compound, system, functional, remark, result
reaction of adsorbed NH3 with adsorbed F to form adsorbed NH2 and adsorbed HF on the Al-terminated (001) surface of θ-phase CuAl2, -, rev-vdW-DF2, -, "breaking N-H bond distance at the TS 1.64 Å; length of the forming H-F bond in the transition state 0.99 Å; imaginary frequency of the transition state (magnitude, rigid slab) 165 1/cm; net adsorbate charge at the transition state from Bader analysis -0.97 e; zero-point energy contribution to the forward activation barrier -0.08 eV"
Ta(NH2)F4* isomerization to Ta(HF)(NH)F3* on ε-TaN(10-11) (N termination), -, rev-vdW-DF2, -, "breaking N-H bond distance at the TS 1.94 Å; length of the forming F-H bond in the transition state 0.96 Å; imaginary frequency of the transition state (magnitude, rigid slab) 189 1/cm; net adsorbate charge at the transition state from Bader analysis -1.05 e; zero-point energy contribution to the forward activation barrier -0.11 eV"
the reaction NH* → H* + N* on Al/Ni-terminated NiAl(110) precovered with 10.7 O per nm², 0.94 nm² cell, rev-vdW-DF2, the surface itself rearranges, "breaking N-H bond distance at the TS 1.59 Å; imaginary frequency of the transition state (magnitude, rigid slab) 1006 1/cm; net adsorbate charge at the transition state from Bader analysis -1.69 e; zero-point energy contribution to the forward activation barrier -0.17 eV"
NH* dissociation into H* and N* on Ru(0001) with 9.8 preadsorbed NH per nm², surface cell area 1.02 nm², rev-vdW-DF2, "the layer rearranges into a higher form than its reference, and a lower one may exist", "breaking N-H bond distance at the TS 1.56 Å; imaginary frequency of the transition state (magnitude, rigid slab) 989 1/cm; net adsorbate charge at the transition state from Bader analysis -0.76 e; zero-point energy contribution to the forward activation barrier -0.17 eV"